Simulation summary

The (100) facet of Pd7InGe2 [No. 139] (6.0 Å thick) was studied in PBEsol, where its γ_surf equals 1.46 J/m^2.

ordered Ti0.5Zr0.5S2 [No. 15] was studied in HSE06+D3, where its calculated band gap equals 1.22 eV.

A Zn-on-Au substitution in Ca3Pd8Au [No. 160] (1 of 4 replaced) was studied in r2SCAN, where its substitution energy equals -0.01 eV.

Within r2SCAN, a Cd-on-Al substitution (12-fold site) in Fe5Al8 [No. 217] (1 of 16 replaced) is found to have a cell length a of 8.838 Å, an avg. dopant–NN distance (12 neighbors) of 2.705 Å and a volume change per atom of 2.120 %.